Computed values

gas-phase dissociation MoO2Cl2(py)⁻ → MoO2Cl(py)⁻ + Cl, py: pyridine | ωB97M-V//ωB97X-D3(BJ) (remark: not checked against measurements; spin-contaminated) | dissociation energy at 0 K: 3.90 eV
reaction Ru(dmbd)(CO)3* + O* → Ru(dmbd)(CO)2* + CO2* on Ru(0001) precovered with 7.5 O per nm², 1.59 nm² cell, dmbd: 2,3-dimethylbutadiene | r2SCAN+rVV10//rev-vdW-DF2 (remark: the same calculation in rev-vdW-DF2 missed its lab check on clean surfaces' barriers; the barrier may be too high, as the path starts above the reactants' lowest state; only an estimate, as no saddle converged; the clean surface's cell may differ in width; the clean surface's value is doubtful) | energy of the transition state less that on the clean surface, both relative to the gas: 3.42 eV
InGaZnO4 (amorphous, quench rate = 3 K/ps), O atom (bonded to 2 In and 2 Ga at 1.88 to 2.42 Å), defect-free, quenched sample 4 | LAK on r2SCAN geometries (remark: such values missed their lab check; a learned potential made the glass; the sign means little, as η is near 1) | quadrupole coupling C_Q of ¹⁷O: -3.66 MHz
N2 O1 Si2 (No. 36), vacancy-vacancy pair (VO–VSi), charge -3, spin 1/2, about C1 symmetry, nucleus: N with 3 Si at 1.72 to 1.76 Å, 1.76 Å from the atom with the most spin | r2SCAN on HSE06 geometries (remark: in a test radical the isotropic part was over 25% off the all-electron value) | isotropic ¹⁴N hyperfine coupling a: 33.3 MHz | axial ¹⁴N hyperfine coupling b (A∥ = a + 2b): 4.61 MHz
reaction Rh(acac)(cod)* → Rh(CH3C(O)CHC(CH2)O)(cod)* + H* on Rh(111) precovered with 1.3 acac per nm², 1.57 nm² cell, acac: acetylacetonate, cod: 1,5-cyclooctadiene | r2SCAN+rVV10//rev-vdW-DF2 (remark: the same calculation in rev-vdW-DF2 missed its lab check on clean surfaces' barriers; the slab's lower magnetic state isn't used) | activation barrier from the adsorbed reactant: 0.47 eV | energy of the transition state less that on the clean surface, both relative to the gas: 0.41 eV
O2 molecule at an interstitial site in amorphous InGaZnO with an In:Ga:Zn ratio of 3:1:1, at a site beside a void where it rests at charge 0 as a triplet O2 molecule, with O bonded to no metal, and O bonded to no metal | HSE06 (relaxed in HSE06) (remark: a learned potential made the glass; not checked against measurements, and a related check on crystals missed; one site in one model) | effective correlation energy U: 0.04 eV
electron-impact fragmentation of SiH2F gas into the cation SiHF⁺ and the atomic anion H⁻ | PBE0-D3(BJ)//ωB97X-D3(BJ) (remark: not checked against measurements) | thermochemical threshold energy at 0 K: 11.29 eV
Rb2Au3Tl (Pmma), r2SCAN structure, axes a < b < c | LAK | ballistic conductance per area (across the (111) plane): 0.0735 ×10¹⁵ S/m²
bare Mo(110), S atom (bonded to 2 H, and to 2 Mo of the surface) of intact adsorbed H2S, coverage 0.89 per nm² | PBEsol ΔSCF on r2SCAN+rVV10 geometries (remark: at best metastable, as a reacted form is lower) | core-level S 2p3/2 binding energy (from the Fermi level, calibrated to one measured line): 164.18 eV
amorphous-phase AlN, reaction Al-N + NH3 → Al-NH2 + H-N of one molecule with one Al-N bond, at the bond with the lowest transition state found | PBE0-D3(BJ) on r2SCAN+rVV10 geometries (remark: barely checked against measurements; a learned potential made the glass; probably about 0.2 eV too low, to judge by coupled cluster on molecules; the search is unsure in glasses with a metal; the molecule may have easier ways to react; the attacked bond doesn't fully break; includes the molecule's move from another atom, where it may react more easily) | activation barrier (from the molecule's lowest state beside the bond): 0.14 eV
the gas-phase reaction CoCp(CO) + Si(NH2)4 → CoH(NHSi(NH2)3)Cp(CO), second reactant: a molecular model of an amino group; surface modeled: silicon nitride | PW6B95-D3(BJ)//ωB97X-D3(BJ) (remark: not checked against measurements) | reaction enthalpy at 298 K: 67.5 kJ/mol
gas-phase reaction Pt(CH3)2(CO)2 → Pt(CO)2 + C2H6 | rev-vdW-DF2//PBE0-D3(BJ) (remark: not checked against measurements) | reaction enthalpy at 298 K: -12.0 kJ/mol
gaseous VCl, name: vanadium monochloride | ωB97M-V//ωB97X-D3(BJ) | V 4s share of the extra electron's orbital in the relaxed anion: 79 % | share of the extra electron's orbital in the relaxed anion that lies outside the free atoms' occupied shells: 14 % | root-mean-square radius of the extra electron's orbital in the relaxed anion: 2.5 Å
NH2 overlayer on HfN(100) with both Hf and N exposed, 1.03 nm² cell | r2SCAN+rVV10//rev-vdW-DF2 (remark: not checked against measurements; the program warned about an electronic state) | mean formation energy per adsorbate (1.0 per nm², against NH3(g) and H2(g)): -1.34 eV | mean formation energy per adsorbate (7.8 per nm², against NH3(g) and H2(g)): -1.50 eV | mean formation energy per adsorbate (9.7 per nm², against NH3(g) and H2(g)): -1.44 eV | mean formation energy per adsorbate (11.7 per nm², against NH3(g) and H2(g)): -1.31 eV
bare Cu(111), Co(CO)3(NO) adsorbed, 0.88 nm² cell | transition-state theory on r2SCAN+rVV10 | Arrhenius activation energy of molecular desorption (250 °C): 1.07 eV | log10 of the prefactor of molecular desorption in s⁻¹ (250 °C): 18.2 | log10 of the rate constant of molecular desorption in s⁻¹ (150 °C): 5.4 | log10 of the rate constant of molecular desorption in s⁻¹ (250 °C): 7.9 | log10 of the rate constant of molecular desorption in s⁻¹ (350 °C): 9.5 | log10 of the rate constant of molecular desorption in s⁻¹ (450 °C): 10.7
gas-phase SiO homolysis to Si and O | B2GP-PLYP-D3(BJ)//ωB97X-D3(BJ) (remark: not checked against measurements) | bond dissociation energy at 0 K: 8.11 eV